non-crystalline InGaZnO4, O atom (bonded to 1 In, 1 Ga and 2 Zn; 3.66 Å from the defect) at interstitial H (charge -1; as a hydroxyl; nearest metals Ga at 2.7 Å, In at 2.8 Å, In at 2.8 Å, Zn at 2.9 Å and In at 2.9 Å) | DFT (r2SCAN) (remark: such values missed their lab check; a learned potential made the glass; it may ionize in a larger cell; metals trap two of the electrons, and in HSE06 such forms are almost never as stable as charge +1) | nuclear quadrupole coupling constant C_Q of ¹⁷O -1.63 MHz | quadrupolar asymmetry parameter ηQ 0.85